Calculated properties

With r2SCAN+rVV10, we obtain for cesium molybdenum selenide (Cs3MoSe3) (No. 12) a mean Cs Bader volume of 39.5 Å^3, a mean Mo Bader volume of 18.5 Å^3 and a mean Se Bader volume of 42.2 Å^3.
Calculations on YMg11 (I41/amd) with r2SCAN meta-GGA yield a mean Y Bader volume of 24.8 Å^3 and a mean Mg Bader volume of 19.9 Å^3.
Calculations on potassium lanthanum bismuth oxide (K4La3BiO8) (No. 166) with r2SCAN meta-GGA yield a mean K Bader volume of 19.7 Å^3, a mean La Bader volume of 19.2 Å^3, a mean Bi Bader volume of 19.7 Å^3 and a mean O Bader volume of 17.0 Å^3.
With r2SCAN meta-GGA, we obtain for ZnThN2 (R-3m) a mean Zn Bader volume of 19.6 Å^3, a mean Th Bader volume of 19.5 Å^3 and a mean N Bader volume of 16.9 Å^3.
With r2SCAN meta-GGA, we obtain for the Sr-Ir-Pd-Ga compound SrIrPdGa2 (No. 129) a mean Sr Bader volume of 17.7 Å^3, a mean Ir Bader volume of 27.1 Å^3, a mean Pd Bader volume of 21.7 Å^3 and a mean Ga Bader volume of 15.3 Å^3.
With r2SCAN meta-GGA, we obtain for PdAu6Al2 (C2/m) a mean Pd Bader volume of 17.0 Å^3, a mean Au Bader volume of 19.6 Å^3 and a mean Al Bader volume of 7.2 Å^3.
Calculations on the Nb-Ir compound NbIr7 (No. 225) with r2SCAN meta-GGA yield a mean Nb Bader volume of 10.9 Å^3 and a mean Ir Bader volume of 15.0 Å^3.
With r2SCAN+rVV10, we obtain for C38H32Cl4Si2 (P-1) a mean Si Bader volume of 4.5 Å^3, a mean C Bader volume of 11.1 Å^3, a mean H Bader volume of 7.1 Å^3 and a mean Cl Bader volume of 31.3 Å^3.
Calculations on In3Ga3Sn (R-3) with r2SCAN meta-GGA yield a mean In Bader volume of 25.2 Å^3, a mean Ga Bader volume of 21.0 Å^3 and a mean Sn Bader volume of 27.9 Å^3.
With r2SCAN meta-GGA, we obtain for sodium lithium fluoride (NaLi4F6) (No. 63) a mean Na Bader volume of 7.4 Å^3, a mean Li Bader volume of 2.8 Å^3 and a mean F Bader volume of 13.7 Å^3.
With r2SCAN meta-GGA, we obtain for zirconium nickel phosphide (Zr2NiP) (No. 38) a mean Zr Bader volume of 14.9 Å^3, a mean Ni Bader volume of 16.9 Å^3 and a mean P Bader volume of 20.0 Å^3.
With r2SCAN meta-GGA, we obtain for lithium silver palladium fluoride (LiAgPdF6) (No. 163) a mean Li Bader volume of 3.0 Å^3, a mean Ag Bader volume of 18.2 Å^3, a mean Pd Bader volume of 10.7 Å^3 and a mean F Bader volume of 14.2 Å^3.
With r2SCAN meta-GGA, we obtain for iron cobalt aluminum silicide (FeCoAlSi) (No. 47) a mean Fe Bader volume of 13.5 Å^3, a mean Co Bader volume of 13.7 Å^3, a mean Al Bader volume of 4.0 Å^3 and a mean Si Bader volume of 11.4 Å^3.
Calculations on the Ba-Au-In-Sn compound BaAuIn2Sn (No. 44) with r2SCAN meta-GGA yield a mean Ba Bader volume of 28.5 Å^3, a mean Au Bader volume of 29.7 Å^3, a mean In Bader volume of 26.7 Å^3 and a mean Sn Bader volume of 28.7 Å^3.
With r2SCAN meta-GGA, we obtain for the Sc-Cu-Al compound Sc2CuAl3 (No. 166) a mean Sc Bader volume of 12.4 Å^3, a mean Cu Bader volume of 22.1 Å^3 and a mean Al Bader volume of 18.5 Å^3.
Calculations on CaFeO2 (P-421m) with r2SCAN+U yield a mean Ca Bader volume of 11.6 Å^3, a mean Fe Bader volume of 12.0 Å^3 and a mean O Bader volume of 13.8 Å^3.
With r2SCAN meta-GGA, we obtain for strontium neptunium nitride (Sr5NpN5) (No. 5) a mean Sr Bader volume of 19.6 Å^3, a mean Np Bader volume of 16.6 Å^3 and a mean N Bader volume of 18.1 Å^3.
Calculations on KO4SeTl (No. 63) with r2SCAN meta-GGA yield a mean K Bader volume of 20.3 Å^3, a mean Tl Bader volume of 30.1 Å^3, a mean Se Bader volume of 8.4 Å^3 and a mean O Bader volume of 18.1 Å^3.
With r2SCAN meta-GGA, we obtain for the Y-Ga-Al compound YGa2Al (No. 62) a mean Y Bader volume of 16.8 Å^3, a mean Ga Bader volume of 24.8 Å^3 and a mean Al Bader volume of 12.1 Å^3.
Calculations on zirconium manganese germanide (Zr2MnGe2) (No. 12) with r2SCAN meta-GGA yield a mean Zr Bader volume of 16.1 Å^3, a mean Mn Bader volume of 14.1 Å^3 and a mean Ge Bader volume of 21.4 Å^3.
With r2SCAN meta-GGA, we obtain for the Ta-Au compound Ta2Au (No. 139) a mean Ta Bader volume of 16.4 Å^3 and a mean Au Bader volume of 19.8 Å^3.
Calculations on Br6GeNa2Zn (No. 146) with r2SCAN+rVV10 yield a mean Na Bader volume of 9.6 Å^3, a mean Zn Bader volume of 16.6 Å^3, a mean Ge Bader volume of 19.6 Å^3 and a mean Br Bader volume of 39.8 Å^3.
With r2SCAN+rVV10, we obtain for C3H6O2 (No. 62) a mean C Bader volume of 7.9 Å^3, a mean H Bader volume of 5.6 Å^3 and a mean O Bader volume of 16.0 Å^3.
With r2SCAN meta-GGA, we obtain for KO5S2Ti2Y2 (No. 123) a mean K Bader volume of 21.3 Å^3, a mean Y Bader volume of 13.1 Å^3, a mean Ti Bader volume of 8.3 Å^3, a mean O Bader volume of 14.8 Å^3 and a mean S Bader volume of 32.1 Å^3.